Calculated properties

Crystal, Space group, Case, Theory, Remark, Result
TiZnF6, "Fm-3m, no. 225", "(001) biaxial strain, ε = +3%", HSE06+BSE, -, binding energy of the lowest zero-momentum exciton 2.929 eV; spectral position of the lowest-energy bright exciton 4.564 eV; refractive index n at 589 nm with electron-hole interaction 1.604
LaTeCl, "Pmmn, no. 59", -, HSE06+D3(BJ), -, calculated band gap 2.59 eV
Al3AuPd2, "P4/mmm, no. 123", -, GGA-PBEsol, without LO-TO splitting, top zone-centre optical mode 317 cm-1
TiSeTe, "P-3m1, no. 164", constrained to the HfSeTe lattice, rVV10, -, min. optical phonon freq. at Γ (imag. as negative) -39.90 cm-1
Nb2MoAu, Fm-3m, -, r²SCAN, -, mean Fermi speed 3.594 10⁵ m/s; Drude plasma energy ħω_p averaged over directions 4.637 eV; mean ρ_0 × λ over crystal directions 9.815 10⁻¹⁶ Ω m²
Ag2SrBaS2Se, "Cm, no. 8", -, GGA-PBEsol, -, min. optical phonon freq. at Γ (imag. as negative) 57.30 cm-1
Ca3PBr3, "Pm-3m, no. 221", [001] axis strained uniaxially by -1.5%, DFT-LDA, doubtful, static dielectric constant 11.4
ordered BaAs1.25P1.75, "P1, no. 1", -, DD-RSH-CAM+SOC, -, calculated band gap 1.85 eV
AlCuIr2, "P4mm, no. 99", -, r²SCAN, -, (ρλ)_ab 6.527 10⁻¹⁶ Ω m²; ρ_0λ along c 43.47 10⁻¹⁶ Ω m²
Li4OBr2, "I4/mmm, no. 139", -, r²SCAN, -, min. optical phonon freq. at Γ (imag. as negative) 89.14 cm-1; average electronic part of the relative permittivity 3.231; directionally averaged long-wavelength refractive index 1.798; n_e − n_o 0.001
Pt3Ba, "R-3m, no. 166", -, HSE12, -, atomic volume 24.5 Å³ per atom
AlInScZr, "I4/mmm, no. 139", -, vdW-DF-cx, -, mean density of states in a window of roughly ±0.4 eV centred on E_F 0.802 states/eV per atom; alloy formation enthalpy from the P4/mmm parent compounds Zr2InAl and Sc2InAl 19.78 meV per atom